First-principles data

Task: estimate the DFT-r2SCAN result for Mg2InSbO6 in R3.
Answer: enthalpy of formation -2.2 eV atom⁻¹

Q: What does r2SCAN+rVV10 give for Fm-3m Au(111) on Pnma Ca2Ge(011), fit 2?
A: The smallest cross-interface atomic separation is 2.53 Å and the interfacial dipole energy is 2.72 eV.

Task: estimate the DFT-r2SCAN result for TiW4(20-1) in C2/m.
Answer: surface formation energy 3.4 J m⁻²

Task: estimate the r2SCAN+rVV10 with HSE06 band edges result for orthorhombic calcium bromide (100)/orthorhombic barium metasilicate (001), lattice match 2.
Answer: VBO (CaBr2 − BaSiO3) -0.714 eV and CBO (CaBr2 − BaSiO3) -1.29 eV

Q: What does r2SCAN+rVV10 give for the cubic AuZn (100)/tetragonal Ba2HfS4 (001) interface?
A: The smallest cross-interface atomic separation is 2.36 Å and the interfacial dipole energy is 1.43 eV.

Q: What does r2SCAN+rVV10 give for Pm-3n Nb3Au(100) on P21/c Pd7Se2(10-1)?
A: The W_sep is 3.98 J m⁻², the smallest cross-interface atomic separation is 2.58 Å and the contact potential is -1.05 eV.

Q: What does r2SCAN+rVV10 with HSE06 band edges give for hexagonal tungsten mononitride (10-10) on top of tetragonal manganese dioxide (100) (remark: this method failed a lab check: a barrier's change between two metals on one substrate)?
A: The electron injection barrier is 0.231 eV and the hole injection barrier is 1.54 eV.

Q: What does r2SCAN+rVV10 give for the tetragonal dicobalt boride (110)/rhombohedral Sb2TeSe2 (0001) interface?
A: The smallest cross-interface atomic separation is 2.55 Å.

Q: What does r2SCAN+rVV10 give for the fcc aluminum (111)/antiperovskite potassium auride oxide (110) interface (remark: this method failed a lab check: work of separation)?
A: The W_sep is 0.354 J m⁻².

Q: What does HSE06 with spin–orbit coupling give for the indium arsenide/MgSeTe (56.25% Te) heterojunction, strained to InAs (110) (remark: this method failed a lab check: barrier for electrons)?
A: The CBO (MgSe0.4375Te0.5625 − InAs) is 1.55 eV.

Q: What does r2SCAN+rVV10 give for the hexagonal molybdenum diselenide (0001)/trigonal CaMg2Sb2 (0001) interface, lattice match 2?
A: The W_sep is 0.425 J m⁻², the smallest cross-interface atomic separation is 2.77 Å and the interfacial dipole energy is 0.548 eV.

Q: What does r2SCAN+rVV10 give for the hexagonal vanadium diboride (10-12)/antiperovskite Ti3InN (100) interface?
A: The W_sep is 4.67 J m⁻², the smallest cross-interface atomic separation is 1.99 Å and the contact potential is 0.185 eV.

Q: What does r2SCAN+rVV10 give for the hexagonal molybdenum diselenide (0001)/rhombohedral KNdTe2 (0001) interface?
A: The W_sep is 0.300 J m⁻², the smallest cross-interface atomic separation is 3.28 Å and the interfacial dipole energy is 2.39 eV.

Task: estimate the r2SCAN+rVV10 with HSE06 band edges result for ML hafnium diselenide on a magnesium (0001) electrode (remark: this method failed a lab check: a barrier's change between two contacts, against spectra).
Answer: electron injection barrier 0.200 eV and hole injection barrier 0.936 eV

Task: estimate the r2SCAN+rVV10 result for the trigonal hafnium disulfide (0001)/monoclinic hafnium triselenide (001) interface.
Answer: W_sep 0.263 J m⁻², smallest cross-interface atomic separation 3.50 Å and interfacial dipole energy 0.101 eV

Task: estimate the r2SCAN+rVV10 result for ML platinum disulfide on a bismuth (0001) electrode.
Answer: unrelaxed interfacial cleavage energy 0.324 J m⁻², height of the monolayer above the substrate surface 2.97 Å, contact work function 4.23 eV and vacuum level (VL) shift due to the added sheet 0.553 eV

Q: What does DFT-r2SCAN give for Ba3Ta2O8 in R-3m?
A: The bulk modulus K is 75 GPa.

Q: What does r2SCAN+rVV10 give for the tetragonal Ba2OTe (001)/scheelite-type zirconium germanate (001) interface?
A: The W_sep is 0.571 J m⁻², the smallest cross-interface atomic separation is 2.87 Å and the interfacial dipole energy is -1.13 eV.

Task: estimate the r2SCAN+rVV10 result for the orthorhombic InGaN2 (100) [wurtzite (11-20)]/hexagonal copper aluminum oxide (10-10) interface, lattice match 2.
Answer: W_sep 0.872 J m⁻², smallest cross-interface atomic separation 1.82 Å and interfacial dipole energy 0.622 eV

Task: estimate the r2SCAN+rVV10 with HSE06 band edges result for C2/m CuAl(001) on Fm-3m Li2O(111) (remark: this method failed a lab check: a barrier's change between two metals on one substrate).
Answer: electron injection barrier 3.49 eV and hole injection barrier 3.18 eV

Q: What does r2SCAN with HSE06 band edges give for Ga3Zr on amorphous HfSiO4 (remark: a learned potential made the glass; doubtful)?
A: The hole injection barrier is 4.64 eV.

Q: What does r2SCAN+rVV10 give for CuPd(110) on SrO-ended SrTiO3(001) (cubic perovskite structure) (remark: this method failed a lab check: a work of adhesion's change between two substrates)?
A: The W_sep is 1.01 J m⁻², the work of adhesion (lesser of the work of separation and twice the metal surface energy) is 1.01 J m⁻² and the angle of contact is 119 degrees.

Task: estimate the r2SCAN+rVV10 result for the fcc rhodium (110)/hexagonal boron nitride (0001) interface.
Answer: smallest cross-interface atomic separation 2.29 Å and interfacial dipole energy 0.949 eV

Q: What does r2SCAN+rVV10 with HSE06 band edges give for P63/mmc C(0001) on Fm-3m K2S(111) (remark: this method failed a lab check: a barrier's change between two metals on one substrate)?
A: The electron injection barrier is 2.80 eV and the hole injection barrier is 0.560 eV.

Q: What does r2SCAN+rVV10 with HSE06 band edges give for iron (110) in contact with sodium oxide (110)?
A: The electron injection barrier is 0.568 eV.

Task: estimate the r2SCAN+rVV10 result for the M'-GdTaO4 (001)/tetragonal Si3Ge (112) [diamond structure (110)] interface.
Answer: W_sep 1.20 J m⁻², smallest cross-interface atomic separation 1.72 Å and interfacial dipole energy -1.19 eV

Task: estimate the r2SCAN+rVV10 with HSE06 band edges result for monolayer zirconium diselenide stacked on monolayer gallium telluride (remark: this method failed a lab check: barrier for holes).
Answer: VBO (GaTe − ZrSe2) 0.286 eV

Task: estimate the r2SCAN+rVV10 result for the bcc lithium (100)/L12 HfIr3 (100) interface.
Answer: W_sep 3.37 J m⁻², smallest cross-interface atomic separation 2.56 Å and contact potential -2.19 eV

Q: What does r2SCAN+rVV10 give for the orthorhombic dicesium trisulfide (110)/cubic gallium arsenide (111)A interface, lattice match 3?
A: The W_sep is 0.450 J m⁻², the smallest cross-interface atomic separation is 2.41 Å and the interfacial dipole energy is -1.49 eV.

Q: What does r2SCAN+rVV10 give for the tetragonal copper aluminum diselenide (110)/cubic calcium sulfide (100) interface?
A: The W_sep is 0.606 J m⁻², the smallest cross-interface atomic separation is 2.30 Å and the interfacial dipole energy is 1.69 eV.

Task: estimate the r2SCAN+rVV10 result for P-6m2 WC(10-10) on P41212 TeO2(100), fit 3.
Answer: smallest cross-interface atomic separation 2.94 Å and interfacial dipole energy 0.177 eV

Task: estimate the r2SCAN+rVV10 result for Pmn21 AgCd2GaS4(010) on Fd-3m Ge(111).
Answer: W_sep 1.19 J m⁻², smallest cross-interface atomic separation 2.38 Å and interfacial dipole energy 0.0557 eV